Task: estimate the r²SCAN result for Ir2RhNiAl4 (P4mm).
Answer: density of states within about 0.4 eV of the Fermi level 0.310 states/eV per atom

Task: estimate the r²SCAN result for Mg$_{\mathrm{Ni}}$ in fluorite-type NiSi$_{2}$ (substitution level 1/16) (remark: doubtful).
Answer: density of states within about 0.4 eV of the Fermi level 0.293 states/eV per atom

Task: estimate the r2SCAN+D3(BJ) result for Cd$_{\mathrm{Mg}}$ in tetragonal magnesium scandium iridium boride (Mg$_{2}$Sc$_{2}$Ir$_{4}$B) (I4/mmm) (substitution level 1/8).
Answer: density of states within about 0.4 eV of the Fermi level 0.261 states/eV per atom

Q: What does r²SCAN give for a neutral In vacancy (6-fold site) in La2Zn2In3 (P21/m) (28-atom cell)?
A: The density of states within about 0.4 eV of the Fermi level is 0.469 states/eV per atom.

Q: What does r2SCAN+rVV10 give for Cr$_{\mathrm{Fe}}$ in rhombohedral MgFeC$_{2}$O$_{6}$ (R$\bar{3}$) (substitution level 1/4)?
A: The density of states within about 0.4 eV of the Fermi level is 0.190 states/eV per atom, the spin polarisation near the Fermi level is -26.38 %, the net spin moment of the cell is 15.9 μB and the largest spin moment on one atom is 3.567 μB.

Task: estimate the HSE06 result for trigonal Mg-Ga compound Mg$_{2}$Ga (P31c).
Answer: density of states within about 0.4 eV of the Fermi level 0.274 states/eV per atom

Q: What does HSE12s+SOC give for Nb$_{\mathrm{Au}}$ in purple plague (AuAl$_{2}$) (substitution level 1/8)?
A: The density of states within about 0.4 eV of the Fermi level is 0.258 states/eV per atom.

Task: estimate the PBEsol result for Pb substituting for Sb in TiMn2Sb (Fm-3m) (1 in 8).
Answer: density of states within about 0.4 eV of the Fermi level 0.822 states/eV per atom, spin polarisation near the Fermi level -54.41 %, net spin moment of the cell 8.505 μB and largest spin moment on one atom 0.731 μB

Q: What does r²SCAN give for neutral antisite W on the Co sublattice (W_Co) in monoclinic strontium cobalt tungstate (40-atom simulation cell) (remark: doubtful: the cell isn't fully relaxed)?
A: The density of states within about 0.4 eV of the Fermi level is 0.155 states/eV per atom, the spin polarisation near the Fermi level is -13.37 %, the net spin moment of the cell is 10.7 μB and the largest spin moment on one atom is 2.565 μB.

Task: estimate the HSE06 result for Si$_{\mathrm{Ga}}$ (10-fold site) in orthorhombic La-Ga-Al compound La$_{3}$Ga$_{3}$Al$_{8}$ (Immm) (substitution level 1/9).
Answer: density of states within about 0.4 eV of the Fermi level 0.297 states/eV per atom

Q: What does LDA give for orthorhombic Ti-Mo compound Ti$_{5}$Mo$_{3}$ (Pmm2)?
A: The density of states within about 0.4 eV of the Fermi level is 1.458 states/eV per atom.

Q: What does r²SCAN give for V$_{\mathrm{Ni}}^{0}$ in tetragonal NiSiP$_{2}$ (P$\bar{4}$m2) (supercell of 32 atoms)?
A: The density of states within about 0.4 eV of the Fermi level is 0.400 states/eV per atom.